DFT (r2SCAN) predicts that an Al dangling bond (backed by three N) with added H near the interface of Si3N4 on the polar faces of Al0.25Ga0.75N (0.7 Å into the Al0.25Ga0.75N from interface 1, the metal face, (0001), of Al0.25Ga0.75N against Si3N4) (remark: one site in one model; shallow levels aren't counted; a lower structure may be missing; a form with H as a separate proton is probably lower) has a thermodynamically stable charge state for all Fermi levels in the Al0.25Ga0.75N gap of 0.00 e.